Computed values

When a Cr atom occupying an Al lattice site (CrAl) in α-Al2O3 is calculated with r²SCAN with HSE06 band edges (remark: a further charge may be stable; the carriers may be the host's own; a charge may not be stable; this method missed its lab check), the highest stable charge is 3 e.

We ran HSE06 on a H interstitial (H_{i}) in 2H-MoSe2 (space group P6_3/mmc) (remark: not checked against measurements) and found that its highest stable charge is 1 e.

We ran HSE06 on a Li atom occupying a W lattice site (LiW) in 2H-Se2W (remark: a lower state may be missing) and found that its highest stable charge is 0.00 e.

We ran HSE06 on an Ag atom occupying a Si lattice site (AgSi) in α-N4Si3 (at the 6c position, 4 × N at ⟨d⟩ = 1.74 Å) and found that its highest stable charge is 1 e and its lowest stable charge is -3 e.

When a Cl atom occupying a F lattice site (ClF) in α-AlF3 is calculated with DD-RSH-CAM (remark: the carriers may be the host's own; a charge may not be stable; a further charge may be stable), the highest stable charge is 4 e.

When a Pd atom occupying a B lattice site (PdB) in hexagonal BN is calculated with HSE06, the highest stable charge is 1 e and the lowest stable charge is -3 e.

We ran r²SCAN with HSE06 band edges on a Mo atom occupying a Sn lattice site (MoSn) in rutile O2Sn (remark: a further charge may be stable) and found that its highest stable charge is 2 e and its lowest stable charge is 0.00 e.

We ran HSE06 on interstitial Mg in CaF2 (space group Fm-3m) (remark: a lower state may be missing; the carriers may be the host's own; a further charge may be stable; this method missed its lab check) and found that its highest stable charge is 2 e.

When an Al interstitial (Al_{i}) in B4C (space group Cm) is calculated with DD-RSH-CAM (remark: a lower state may be missing; a further charge may be stable; this method missed its lab check), the highest stable charge is 3 e.

When a Be atom occupying an Al lattice site (BeAl) in zinc-blende AlAs is calculated with DD-RSH-CAM (remark: this method missed its lab check), the highest stable charge is 0.00 e and the lowest stable charge is -1 e.

When a Na interstitial (Na_{i}) in macedonite (O3PbTi) is calculated with DD-RSH-CAM (remark: a lower state may be missing; this method missed its lab check), the highest stable charge is 1 e and the lowest stable charge is 0.00 e.

We ran DD-RSH-CAM on a Cl interstitial (Cl_{i}) in normal spinel Al2MgO4 (remark: a lower state may be missing; a further charge may be stable; the carriers may be the host's own; a charge may not be stable; this method missed its lab check) and found that its highest stable charge is 3 e.

We ran r²SCAN with HSE06 band edges on Mg on C's site in 4H-SiC (space group P63mc) (on the 2a site with 4 Si neighbours at a mean 1.89 Å) (remark: a further charge may be stable) and found that its highest stable charge is 4 e and its lowest stable charge is 0.00 e.

When a Ti interstitial (Ti_{i}) in HfO4Zr (space group P-1) (atomically ordered alloy) is calculated with HSE06 (remark: a lower state may be missing; a further charge may be stable; this method missed its lab check), the highest stable charge is 4 e and the lowest stable charge is 0.00 e.

We ran r²SCAN+rVV10 with HSE06 band edges on a Ru interstitial (Ru_{i}) in cubic GaSb (remark: a lower state may be missing; the guest may have taken a host atom's site) and found that its highest stable charge is 1 e.

We ran HSE06 on an As atom occupying a Si lattice site (AsSi) in GeSi3 (space group P-4m2) (ordered alloy, Wyckoff 2g, site coordination 2 Si + 2 Ge, d_avg = 2.38 Å) (remark: a further charge may be stable; this method missed its lab check) and found that its highest stable charge is 1 e and its lowest stable charge is 0.00 e.

When S on O's site in wurtzite BeO (space group P63mc) is calculated with HSE06 (remark: a further charge may be stable; the carriers may be the host's own; a charge may not be stable), the highest stable charge is 4 e.

When a Mn interstitial (Mn_{i}) in zinc-blende AsGa (space group F-43m) is calculated with DD-RSH-CAM (remark: a lower state may be missing; a further charge may be stable; this method missed its lab check), the highest stable charge is 2 e and the lowest stable charge is 0.00 e.

When a Ti atom occupying an Al lattice site (TiAl) in Al7BN8 (space group Cm) (ordered alloy, Wyckoff position 4b, coordinated by 4 N at an average distance of 1.90 Å) is calculated with HSE06 (remark: this method missed its lab check), the highest stable charge is 1 e.

We ran DD-RSH-CAM on interstitial Zn in tetragonal BaTiO3 (space group P4mm) (remark: the perfect host is probably unstable at 0 K; a lower state may be missing; a further charge may be stable; this method missed its lab check) and found that its highest stable charge is 2 e and its lowest stable charge is 0.00 e.

We ran r²SCAN+rVV10 with HSE06 band edges on a Pb atom occupying a Mo lattice site (PbMo) in 2H-MoS2 (space group P6_3/mmc) and found that its highest stable charge is 0.00 e and its lowest stable charge is -2 e.

We ran r²SCAN with HSE06 band edges on interstitial N in WO3 (space group P21/c) (remark: a lower state may be missing; a further charge may be stable) and found that its highest stable charge is 3 e and its lowest stable charge is 0.00 e.

We ran HSE06 on a Pd interstitial (Pd_{i}) in C (space group Fd-3m) (remark: a lower state may be missing; a further charge may be stable; this method missed its lab check) and found that its highest stable charge is 2 e and its lowest stable charge is -2 e.

We ran HSE06 on Sc on Hf's site in 1T-HfS2 (space group P-3m1) (remark: not checked against measurements) and found that its highest stable charge is 0.00 e and its lowest stable charge is -1 e.

We ran HSE06 on a Mo interstitial (Mo_{i}) in zinc-blende AsIn (remark: a lower state may be missing; a charge may not be stable; a further charge may be stable; this method missed its lab check) and found that its highest stable charge is 3 e.

We ran HSE06 on Cl on Te's site in 2H-MoTe2 (space group P63/mmc) (remark: a lower state may be missing; a further charge may be stable; this method missed its lab check) and found that its highest stable charge is 1 e and its lowest stable charge is 0.00 e.

When a Cu interstitial (Cu_{i}) in AsGeSe (space group Pnna) is calculated with DD-RSH-CAM (remark: a lower state may be missing; a further charge may be stable; this method missed its lab check), the highest stable charge is 1 e and the lowest stable charge is -1 e.

When Re on Zr's site in ZrO2 (space group Pca21) is calculated with DD-RSH-CAM (remark: a further charge may be stable), the highest stable charge is 3 e and the lowest stable charge is -3 e.

We ran r²SCAN with HSE06 band edges on an O interstitial (O_{i}) in wurtzite GaN (remark: a lower state may be missing; a further charge may be stable) and found that its highest stable charge is 1 e and its lowest stable charge is -2 e.

When an Ag atom occupying a Cd lattice site (AgCd) in greenockite (CdS) is calculated with HSE06 (remark: a lower state may be missing; a further charge may be stable), the highest stable charge is 0.00 e and the lowest stable charge is -1 e.

We ran r²SCAN with HSE06 band edges on a Si atom occupying a La lattice site (SiLa) in hexagonal La2O3 (remark: a charge may not be stable; a further charge may be stable; this method missed its lab check) and found that its highest stable charge is 1 e and its lowest stable charge is -1 e.

We ran HSE06 on interstitial K in 2H-WS2 (space group P63/mmc) (remark: a lower state may be missing; this method missed its lab check) and found that its highest stable charge is 1 e and its lowest stable charge is 0.00 e.